First-principles data

crystal, space group, theory, result
LuNaO6Ti2, Pmc2_1, DFT-r2SCAN, magnetization M 0.0 μB/atom
Pd2PtSc8, C2/m, DFT-r2SCAN, cell volume per atom 21 A^3/atom